First-principles data

According to PBEsol, the (110) WRhPt surface (I4mm) (3.9 Å film) has a specific surface energy of 2.89 J/m^2.
At the GFN1-xTB (tight binding) level, NbMo<sub>3</sub>Se<sub>8</sub> (P-6m2) (remark: doubtful: it relaxed to a cell whose proportions differ from the given one's by over 8%) shows an electronic density of states near the Fermi level (within about 0.4 eV) of 0.308 states/eV per atom.
According to AM05, Ge substituting for B (site 1 of 6) in B8N3P4As (Pmm2) (1 in 32) (remark: doubtful: it includes the strain energy of another functional's geometry) has an energy of substitution of 2.62 eV.
At the MS1 level, the (11-20) NaAg<sub>2</sub>TlSe<sub>2</sub> surface (P-3m1) (4.5 Å film) shows a calculated band gap of 1.35 eV.